Calculated properties

r²SCAN gives ordered In0.5Ga0.5Se [R3m] a mass per unit volume of 5.06 g/cm^3, a ΔE vs. competing phases of 30 meV per atom and an energy of cohesion of 3.23 eV/atom. r²SCAN gives ordered Hf0.5Zr2.5N4 [R-3m] a mass per unit volume of 6.53 g/cm^3, a ΔE vs. competing phases of 38 meV per atom and an energy of cohesion of 7.00 eV/atom. r²SCAN predicts that MnPdTe [Pnma] has a mass per unit volume of 7.90 g/cm^3, an energy of cohesion of 3.61 eV/atom and a Fermi-level density of states of 0.019 per eV per atom. r²SCAN gives Ti4CO2 [Cmmm] a mass per unit volume of 5.12 g/cm^3, a ΔE vs. competing phases of 64 meV per atom, an energy of cohesion of 6.48 eV/atom and a Fermi-level density of states of 0.65 per eV per atom. r²SCAN gives LiNiGa2 [Fm-3m] a mass per unit volume of 6.84 g/cm^3, a ΔE vs. competing phases of 17 meV per atom, an energy of cohesion of 3.36 eV/atom and a Fermi-level density of states of 0.23 per eV per atom. r2SCAN+rVV10 predicts that SrAlGeN3 [Cc] has a mass per unit volume of 4.85 g/cm^3 and an energy of cohesion of 5.12 eV/atom. r²SCAN predicts that LiPdBe4 [F-43m] has a mass per unit volume of 4.32 g/cm^3, a ΔE vs. competing phases of 5 meV per atom, an energy of cohesion of 3.76 eV/atom and a Fermi-level density of states of 0.31 per eV per atom. r²SCAN gives RuBe3 [P21/c] a mass per unit volume of 5.92 g/cm^3, a ΔE vs. competing phases of 24 meV per atom and an energy of cohesion of 4.80 eV/atom. r2SCAN+rVV10 predicts that KGaTe2 [C2/c] has a mass per unit volume of 4.31 g/cm^3, a ΔE vs. competing phases of 15 meV per atom and an energy of cohesion of 3.06 eV/atom. r2SCAN+U predicts that scheelite-type SrMoO4 has a mass per unit volume of 4.69 g/cm^3 and a ΔE vs. competing phases of -251 meV per atom. In experiments on SrMoO4 (I41/a), the density is 4.701 g/cm³ (tetragonal, 298 K). r²SCAN predicts that BiCu2BS4 [P3121] has a mass per unit volume of 5.55 g/cm^3, a ΔE vs. competing phases of 49 meV per atom and an energy of cohesion of 3.86 eV/atom. r²SCAN predicts that Li5AgSb2 [P-4m2] has a mass per unit volume of 4.50 g/cm^3, a ΔE vs. competing phases of 7 meV per atom and an energy of cohesion of 2.60 eV/atom. r2SCAN+rVV10 predicts that Sr3ON4 [I4/mmm] has a mass per unit volume of 4.39 g/cm^3, a ΔE vs. competing phases of 86 meV per atom and an energy of cohesion of 4.71 eV/atom. r²SCAN predicts that Ti5Si3B [P63/mcm] has a mass per unit volume of 4.43 g/cm^3, a ΔE vs. competing phases of 33 meV per atom, an energy of cohesion of 5.67 eV/atom and a Fermi-level density of states of 0.70 per eV per atom. r²SCAN gives HoAl3 [R-3m] a mass per unit volume of 5.42 g/cm^3, a ΔE vs. competing phases of -21 meV per atom and a Fermi-level density of states of 0.27 per eV per atom. As measured, HoAl3 (hexagonal) has a density of 5.372 g/cm³ (X-ray density). r²SCAN predicts that Mg2Be2Al2Te7 [C2] has a mass per unit volume of 4.38 g/cm^3, a ΔE vs. competing phases of 36 meV per atom and an energy of cohesion of 3.28 eV/atom. r2SCAN+U gives RbVTeO6 [Ima2] a mass per unit volume of 4.73 g/cm^3 and a ΔE vs. competing phases of -21 meV per atom. r²SCAN predicts that CuBS2 [Pna21] has a mass per unit volume of 4.07 g/cm^3, a ΔE vs. competing phases of -12 meV per atom and an energy of cohesion of 4.44 eV/atom. r2SCAN+rVV10 predicts that SrCu2Sn2Te4 [Cm] has a mass per unit volume of 5.87 g/cm^3, a ΔE vs. competing phases of 64 meV per atom and an energy of cohesion of 3.53 eV/atom. r²SCAN gives Sc2Ir5Ge [Pbam] a mass per unit volume of 15.51 g/cm^3, an energy of cohesion of 6.71 eV/atom and a Fermi-level density of states of 0.252 per eV per atom. r²SCAN predicts that YTiNbO6 [Pna21] has a mass per unit volume of 5.14 g/cm^3 and an energy of cohesion of 7.00 eV/atom. r²SCAN gives Sc4P3 [R-3m] a mass per unit volume of 3.19 g/cm^3, a ΔE vs. competing phases of 72 meV per atom, an energy of cohesion of 5.18 eV/atom and a Fermi-level density of states of 0.31 per eV per atom. r²SCAN gives ordered TiNiGe0.5Si0.5 [P-4m2] a mass per unit volume of 6.00 g/cm^3, a ΔE vs. competing phases of 23 meV per atom and an energy of cohesion of 5.32 eV/atom. r2SCAN+rVV10 gives AlSbTe [Pnma] a mass per unit volume of 4.78 g/cm^3, a ΔE vs. competing phases of 29 meV per atom and an energy of cohesion of 3.33 eV/atom. r²SCAN predicts that Hf3Ta7C6 [Pm] has a mass per unit volume of 14.22 g/cm^3, a ΔE vs. competing phases of 23 meV per atom, an energy of cohesion of 8.32 eV/atom and a Fermi-level density of states of 0.16 per eV per atom. r²SCAN predicts that Li2WN2 [R3m] has a mass per unit volume of 6.25 g/cm^3, a ΔE vs. competing phases of 44 meV per atom, an energy of cohesion of 4.94 eV/atom and a Fermi-level density of states of 0.08 per eV per atom. r²SCAN predicts that Li2Ba3Fe4As6 [Immm] has a mass per unit volume of 5.51 g/cm^3, a ΔE vs. competing phases of 32 meV per atom and an energy of cohesion of 3.81 eV/atom. r²SCAN predicts that Y5Ga3 [I4/mcm] has a mass per unit volume of 5.24 g/cm^3, a ΔE vs. competing phases of 10 meV per atom and an energy of cohesion of 4.24 eV/atom. r²SCAN gives Mg7Ti9N16 [R-3m] a mass per unit volume of 4.42 g/cm^3, a ΔE vs. competing phases of -2 meV per atom, an energy of cohesion of 5.71 eV/atom and a Fermi-level density of states of 0.15 per eV per atom. r2SCAN+rVV10 gives Pt3InAs [P-6m2] a mass per unit volume of 14.48 g/cm^3, a ΔE vs. competing phases of 280 meV per atom, an energy of cohesion of 5.04 eV/atom and a Fermi-level density of states of 0.50 per eV per atom. r²SCAN predicts that Zr10Rh9CuSn2Bi8 [P-4] has a mass per unit volume of 9.72 g/cm^3, a ΔE vs. competing phases of -3 meV per atom and an energy of cohesion of 5.29 eV/atom. r²SCAN predicts that V3MoC4 [P63/mmc] has a mass per unit volume of 6.58 g/cm^3, a ΔE vs. competing phases of 58 meV per atom, an energy of cohesion of 6.70 eV/atom and a Fermi-level density of states of 0.47 per eV per atom.